DFT results

ScZr$_{2}$As$_{3}$ (C2/m, monoclinic) was studied in DFT (r2SCAN), where its unscreened plasma frequency equals 2.72 eV, its root-mean-square Fermi velocity equals 4.13 ×10⁵ m/s, its ρλ equals 28.7 ×10⁻¹⁶ Ω m², its smallest intraband plasma frequency equals 2.28 eV, its largest principal value of ω$_{p}$ equals 3.16 eV and its ρλ along the most favorable axis equals 22.1 ×10⁻¹⁶ Ω m². ordered In$_{0.75}$Al$_{0.25}$Te (Pmn2$_{1}$, orthorhombic) was studied in r2SCAN+rVV10, where its unscreened plasma frequency equals 2.34 eV, its root-mean-square Fermi velocity equals 5.19 ×10⁵ m/s, its ρλ equals 53.2 ×10⁻¹⁶ Ω m², its smallest intraband plasma frequency equals 1.59 eV, its largest principal value of ω$_{p}$ equals 3.36 eV and its ρλ along the most favorable axis equals 34.8 ×10⁻¹⁶ Ω m². Within DFT (r2SCAN), Sc2CoPtGa4 (Amm2) is found to have an unscreened plasma frequency of 3.31 eV, a root-mean-square Fermi velocity of 3.74 ×10⁵ m/s, a ρλ of 18.2 ×10⁻¹⁶ Ω m², a smallest intraband plasma frequency of 2.45 eV, a largest principal value of ω$_{p}$ of 4.27 eV and a ρλ along the most favorable axis of 11.3 ×10⁻¹⁶ Ω m². Sc$_{2}$Ni$_{3}$IrGe$_{4}$ (P-4m2, tetragonal) was studied in DFT (r2SCAN), where its unscreened plasma frequency equals 4.37 eV, its root-mean-square Fermi velocity equals 5.18 ×10⁵ m/s, its ρλ equals 13.8 ×10⁻¹⁶ Ω m², its smallest intraband plasma frequency equals 4.29 eV, its largest principal value of ω$_{p}$ equals 4.41 eV and its ρλ along the most favorable axis equals 13.5 ×10⁻¹⁶ Ω m². Within DFT (r2SCAN), LuRuB$_{2}$ (Pnma, orthorhombic) is found to have an unscreened plasma frequency of 2.09 eV, a root-mean-square Fermi velocity of 1.82 ×10⁵ m/s, a ρλ of 22.4 ×10⁻¹⁶ Ω m², a smallest intraband plasma frequency of 1.97 eV, a largest principal value of ω$_{p}$ of 2.19 eV and a ρλ along the most favorable axis of 20.5 ×10⁻¹⁶ Ω m². Y$_{5}$SiTe$_{4}$ (I4/m, tetragonal) was studied in r2SCAN+rVV10, where its unscreened plasma frequency equals 3.80 eV, its root-mean-square Fermi velocity equals 5.60 ×10⁵ m/s, its ρλ equals 20.2 ×10⁻¹⁶ Ω m², its smallest intraband plasma frequency equals 3.47 eV, its largest principal value of ω$_{p}$ equals 4.38 eV and its ρλ along the most favorable axis equals 17.2 ×10⁻¹⁶ Ω m². Ru2NbAl (Fm-3m) was studied in DFT (r2SCAN), where its unscreened plasma frequency equals 0.90 eV, its root-mean-square Fermi velocity equals 3.58 ×10⁵ m/s and its ρλ equals 223 ×10⁻¹⁶ Ω m². Within DFT (r2SCAN), LaMg$_{2}$InSn (I4mm, tetragonal) is found to have an unscreened plasma frequency of 3.48 eV, a root-mean-square Fermi velocity of 4.14 ×10⁵ m/s, a ρλ of 18.9 ×10⁻¹⁶ Ω m², a smallest intraband plasma frequency of 3.06 eV, a largest principal value of ω$_{p}$ of 4.21 eV and a ρλ along the most favorable axis of 12.3 ×10⁻¹⁶ Ω m². Within r2SCAN+rVV10, Ce2SBr2 (R-3m) is found to have an unscreened plasma frequency of 1.72 eV, a root-mean-square Fermi velocity of 2.56 ×10⁵ m/s, a ρλ of 44.1 ×10⁻¹⁶ Ω m², a smallest intraband plasma frequency of 0.10 eV, a largest principal value of ω$_{p}$ of 2.11 eV and a ρλ along the most favorable axis of 29.5 ×10⁻¹⁶ Ω m². Within r2SCAN+rVV10, Pt$_{2}$AuBi$_{4}$ (Fd-3m, cubic) is found to have an unscreened plasma frequency of 3.49 eV, a root-mean-square Fermi velocity of 5.79 ×10⁵ m/s and a ρλ of 25.4 ×10⁻¹⁶ Ω m². Within r2SCAN+rVV10, TaSeS (R3m, rhombohedral) is found to have an unscreened plasma frequency of 2.18 eV, a root-mean-square Fermi velocity of 2.70 ×10⁵ m/s, a ρλ of 30.4 ×10⁻¹⁶ Ω m², a smallest intraband plasma frequency of 0.46 eV, a largest principal value of ω$_{p}$ of 2.65 eV and a ρλ along the most favorable axis of 20.6 ×10⁻¹⁶ Ω m². La2Rh4GeAs3 (P-4m2) was studied in DFT (r2SCAN), where its unscreened plasma frequency equals 3.58 eV, its root-mean-square Fermi velocity equals 4.01 ×10⁵ m/s, its ρλ equals 16.3 ×10⁻¹⁶ Ω m², its smallest intraband plasma frequency equals 1.91 eV, its largest principal value of ω$_{p}$ equals 4.17 eV and its ρλ along the most favorable axis equals 12.1 ×10⁻¹⁶ Ω m². Within DFT (r2SCAN), YPdAl$_{4}$ (Cmcm, orthorhombic) is found to have an unscreened plasma frequency of 4.29 eV, a root-mean-square Fermi velocity of 6.40 ×10⁵ m/s, a ρλ of 18.3 ×10⁻¹⁶ Ω m², a smallest intraband plasma frequency of 2.87 eV, a largest principal value of ω$_{p}$ of 5.22 eV and a ρλ along the most favorable axis of 12.8 ×10⁻¹⁶ Ω m². La$_{8}$As$_{3}$NTe$_{4}$ (R-3m, rhombohedral) was studied in r2SCAN+rVV10, where its unscreened plasma frequency equals 2.59 eV, its root-mean-square Fermi velocity equals 4.46 ×10⁵ m/s, its ρλ equals 34.5 ×10⁻¹⁶ Ω m², its smallest intraband plasma frequency equals 2.04 eV, its largest principal value of ω$_{p}$ equals 2.82 eV and its ρλ along the most favorable axis equals 29.4 ×10⁻¹⁶ Ω m². La$_{5}$Ni$_{4}$ (C2/m, monoclinic) was studied in DFT (r2SCAN), where its unscreened plasma frequency equals 2.70 eV, its root-mean-square Fermi velocity equals 2.68 ×10⁵ m/s, its ρλ equals 19.5 ×10⁻¹⁶ Ω m², its smallest intraband plasma frequency equals 2.33 eV, its largest principal value of ω$_{p}$ equals 3.11 eV and its ρλ along the most favorable axis equals 14.6 ×10⁻¹⁶ Ω m². Hf$_{6}$NiAs$_{2}$ (P-62m, hexagonal) was studied in DFT (r2SCAN), where its unscreened plasma frequency equals 3.43 eV, its root-mean-square Fermi velocity equals 3.81 ×10⁵ m/s, its ρλ equals 16.2 ×10⁻¹⁶ Ω m², its smallest intraband plasma frequency equals 1.77 eV, its largest principal value of ω$_{p}$ equals 5.39 eV and its ρλ along the most favorable axis equals 6.69 ×10⁻¹⁶ Ω m². Within DFT (r2SCAN), NbVWMo (F-43m) is found to have an unscreened plasma frequency of 7.62 eV, a root-mean-square Fermi velocity of 6.96 ×10⁵ m/s and a ρλ of 6.54 ×10⁻¹⁶ Ω m². RbNaPa$_{2}$S$_{5}$ (I4/mcm, tetragonal) was studied in r2SCAN+rVV10, where its unscreened plasma frequency equals 0.23 eV, its root-mean-square Fermi velocity equals 0.65 ×10⁵ m/s, its ρλ equals 662 ×10⁻¹⁶ Ω m², its smallest intraband plasma frequency equals 0.10 eV, its largest principal value of ω$_{p}$ equals 0.27 eV and its ρλ along the most favorable axis equals 490 ×10⁻¹⁶ Ω m². Within DFT (r2SCAN), Pd$_{6}$AuAl (P4/mmm, tetragonal) is found to have an unscreened plasma frequency of 5.44 eV, a root-mean-square Fermi velocity of 4.43 ×10⁵ m/s, a ρλ of 8.97 ×10⁻¹⁶ Ω m², a smallest intraband plasma frequency of 5.34 eV, a largest principal value of ω$_{p}$ of 5.48 eV and a ρλ along the most favorable axis of 8.69 ×10⁻¹⁶ Ω m². CrNi$_{2}$Zn (P4/mmm, tetragonal) was studied in DFT (r2SCAN), where its unscreened plasma frequency equals 3.25 eV, its root-mean-square Fermi velocity equals 2.69 ×10⁵ m/s, its ρλ equals 16.3 ×10⁻¹⁶ Ω m², its smallest intraband plasma frequency equals 3.21 eV, its largest principal value of ω$_{p}$ equals 3.27 eV and its ρλ along the most favorable axis equals 14.5 ×10⁻¹⁶ Ω m². Within DFT (r2SCAN), LaMg2Zn4 (I4/mmm) is found to have an unscreened plasma frequency of 4.15 eV, a root-mean-square Fermi velocity of 5.77 ×10⁵ m/s, a ρλ of 18.2 ×10⁻¹⁶ Ω m², a smallest intraband plasma frequency of 3.90 eV, a largest principal value of ω$_{p}$ of 4.62 eV and a ρλ along the most favorable axis of 15.4 ×10⁻¹⁶ Ω m². Within DFT (r2SCAN), BaAl$_{3}$Ge$_{3}$ (Pm-3n, cubic) is found to have an unscreened plasma frequency of 3.68 eV, a root-mean-square Fermi velocity of 9.66 ×10⁵ m/s and a ρλ of 35.1 ×10⁻¹⁶ Ω m². Within DFT (r2SCAN), V$_{2}$MoPt (P4/mmm, tetragonal) is found to have an unscreened plasma frequency of 4.72 eV, a root-mean-square Fermi velocity of 3.78 ×10⁵ m/s, a ρλ of 9.55 ×10⁻¹⁶ Ω m², a smallest intraband plasma frequency of 4.28 eV, a largest principal value of ω$_{p}$ of 5.50 eV and a ρλ along the most favorable axis of 7.43 ×10⁻¹⁶ Ω m². Within DFT (r2SCAN), Y$_{4}$RhIn$_{12}$ (Im-3m, cubic) is found to have an unscreened plasma frequency of 3.54 eV, a root-mean-square Fermi velocity of 6.54 ×10⁵ m/s and a ρλ of 27.2 ×10⁻¹⁶ Ω m². Within DFT (r2SCAN), FeNi7Rh2 (P-1) is found to have an unscreened plasma frequency of 4.45 eV, a root-mean-square Fermi velocity of 3.10 ×10⁵ m/s, a ρλ of 10.3 ×10⁻¹⁶ Ω m², a smallest intraband plasma frequency of 4.13 eV, a largest principal value of ω$_{p}$ of 4.93 eV and a ρλ along the most favorable axis of 9.46 ×10⁻¹⁶ Ω m². Y3ZrCu4 (P4/mmm) was studied in DFT (r2SCAN), where its unscreened plasma frequency equals 3.97 eV, its root-mean-square Fermi velocity equals 4.89 ×10⁵ m/s, its ρλ equals 15.9 ×10⁻¹⁶ Ω m², its smallest intraband plasma frequency equals 2.64 eV, its largest principal value of ω$_{p}$ equals 4.49 eV and its ρλ along the most favorable axis equals 12.3 ×10⁻¹⁶ Ω m². Within r2SCAN+rVV10, ordered In$_{0.5}$Al$_{0.5}$Se (I4/mcm, tetragonal) is found to have an unscreened plasma frequency of 1.56 eV, a root-mean-square Fermi velocity of 6.60 ×10⁵ m/s, a ρλ of 152 ×10⁻¹⁶ Ω m², a smallest intraband plasma frequency of 1.02 eV, a largest principal value of ω$_{p}$ of 2.28 eV and a ρλ along the most favorable axis of 89.9 ×10⁻¹⁶ Ω m². RhPt$_{7}$ (Fm-3m, cubic) was studied in DFT (r2SCAN), where its unscreened plasma frequency equals 7.41 eV, its root-mean-square Fermi velocity equals 4.71 ×10⁵ m/s, its ρλ equals 4.84 ×10⁻¹⁶ Ω m² and its spin polarization of the current equals 0.0 %. Mg$_{3}$Pd$_{4}$Si (I4/mmm, tetragonal) was studied in DFT (r2SCAN), where its unscreened plasma frequency equals 6.50 eV, its root-mean-square Fermi velocity equals 8.06 ×10⁵ m/s, its ρλ equals 9.85 ×10⁻¹⁶ Ω m², its smallest intraband plasma frequency equals 6.39 eV, its largest principal value of ω$_{p}$ equals 6.72 eV and its ρλ along the most favorable axis equals 9.61 ×10⁻¹⁶ Ω m². Within DFT (r2SCAN), Ta$_{8}$NbMo$_{2}$ (C2/m, monoclinic) is found to have an unscreened plasma frequency of 5.47 eV, a root-mean-square Fermi velocity of 4.53 ×10⁵ m/s, a ρλ of 8.17 ×10⁻¹⁶ Ω m², a smallest intraband plasma frequency of 5.08 eV, a largest principal value of ω$_{p}$ of 5.87 eV and a ρλ along the most favorable axis of 7.33 ×10⁻¹⁶ Ω m². Within DFT (r2SCAN), La3Sn4 (Cmcm) is found to have an unscreened plasma frequency of 2.29 eV, a root-mean-square Fermi velocity of 3.98 ×10⁵ m/s, a ρλ of 39.5 ×10⁻¹⁶ Ω m², a smallest intraband plasma frequency of 1.79 eV, a largest principal value of ω$_{p}$ of 2.56 eV and a ρλ along the most favorable axis of 32.3 ×10⁻¹⁶ Ω m². Within r2SCAN+rVV10, InZrTe$_{2}$ (R3m, rhombohedral) is found to have an unscreened plasma frequency of 3.10 eV, a root-mean-square Fermi velocity of 4.23 ×10⁵ m/s, a ρλ of 23.7 ×10⁻¹⁶ Ω m², a smallest intraband plasma frequency of 2.19 eV, a largest principal value of ω$_{p}$ of 3.46 eV and a ρλ along the most favorable axis of 19.4 ×10⁻¹⁶ Ω m².